r2SCAN's bands fitted to HSE06's (with spin-orbit coupling) run on ordered BeSnAs0.5P1.5 (C2, No. 5) finished: electronic band gap used (HSE06 hybrid functional, spin-orbit effects included) = 1.42 eV
r2SCAN's bands fitted to HSE06's (with spin-orbit coupling) run on Cu2CdCl4 (P-42m) finished: electronic band gap used (HSE06 hybrid functional, spin-orbit effects included) = 2.47 eV
r2SCAN's bands fitted to HSE06's (with spin-orbit coupling) run on NbSe2I2 (C2/m, No. 12) finished: electronic band gap used (HSE06 hybrid functional, spin-orbit effects included) = 1.76 eV
r2SCAN's bands fitted to HSE06's (with spin-orbit coupling) run on BiRuTe (P21/c) finished: electronic band gap used (HSE06 hybrid functional, spin-orbit effects included) = 0.77 eV
r2SCAN's bands fitted to HSE06's (with spin-orbit coupling) run on PbZrO4 (P2/c), temperature: 900, bands: hse06, carriers: electrons, doping: 19 finished: electronic band gap used (HSE06 hybrid functional, spin-orbit effects included) = 3.31 eV
r2SCAN's bands fitted to HSE06's (with spin-orbit coupling) run on MgAg2SiSe4 (I-4, No. 82) finished: electronic band gap used (HSE06 hybrid functional, spin-orbit effects included) = 2.19 eV
r2SCAN's bands fitted to HSE06's (with spin-orbit coupling) run on K2Te3 (Pnma, No. 62) finished: electronic band gap used (HSE06 hybrid functional, spin-orbit effects included) = 1.22 eV
r2SCAN's bands fitted to HSE06's (with spin-orbit coupling) run on AlCd2CuS4 (I-4, No. 82) finished: electronic band gap used (HSE06 hybrid functional, spin-orbit effects included) = 2.20 eV
r2SCAN's bands fitted to HSE06's (with spin-orbit coupling) run on Cu2AlBS4 (I-4) finished: electronic band gap used (HSE06 hybrid functional, spin-orbit effects included) = 2.99 eV
r2SCAN's bands fitted to HSE06's (with spin-orbit coupling) run on ordered Mg0.75Cd0.25S (Pmn21, No. 31), temperature: 900, bands: hse06, carriers: holes, doping: 19 finished: electronic band gap used (HSE06 hybrid functional, spin-orbit effects included) = 3.87 eV
r2SCAN's bands fitted to HSE06's (with spin-orbit coupling) run on CuYS2 (Pnma, No. 62) finished: electronic band gap used (HSE06 hybrid functional, spin-orbit effects included) = 2.66 eV
r2SCAN's bands fitted to HSE06's (with spin-orbit coupling) run on MgBaO2 (P3121, No. 152) finished: electronic band gap used (HSE06 hybrid functional, spin-orbit effects included) = 4.70 eV